Simulation summary

LDA gives K2LiS4V (space group Fddd, No. 70) an effective mass of electrons of 1.40 mₑ.
r2SCAN gives HgCd3S3Te (space group Cm) an effective mass of electrons of 0.10 mₑ.
PBEsol predicts that FeLa2LiO6 (space group R-3, No. 148) (-2.4% (0001) biaxial strain) has an effective mass of electrons of 1.01 mₑ.
PBE gives BaHfO6Sc2 (space group P4/mmm, No. 123) an effective mass of electrons of 0.61 mₑ.
PBEsol predicts that MgO3Zn2 (space group Cmc2_1, No. 36) (-1.5% (001) biaxial strain) (remark: doubtful: the differences between the cells may be largely numerical noise or rounding) has an effective mass of electrons of 0.23 mₑ.
RPBE gives K4SnS4 (space group P-43m) (-0.75% biaxial strain in the (001) plane) an effective mass of electrons of 0.46 mₑ.
GFN1-xTB (tight binding) gives ordered W0.75Mo0.25Se2 (space group Imm2, No. 44) ([001] axis strained uniaxially by -1.5%) (remark: doubtful) an effective mass of electrons of 1.01 mₑ.
WC gives Cd2F6Zn (space group P-3m1, No. 164) an effective mass of electrons of 0.38 mₑ.
GLLB-SC predicts that W4SeTe7 (space group Pm) has an effective mass of electrons of 0.55 mₑ.
PBE predicts that 33R-silicon carbide ([1-100] axis strained uniaxially by -1%) (remark: doubtful: the k-points may have missed a band edge, or a crossing of bands) has an effective mass of electrons of 0.50 mₑ. Measurements on unstrained SiC (phase not stated) find an electron mass of 0.6 m_e.
rev-vdW-DF2 gives PbO (space group Cmce) an effective mass of electrons of 0.28 mₑ.
r2SCAN predicts that SnWO5 (space group Cm) (at 5 GPa) has an effective mass of electrons of 1.85 mₑ.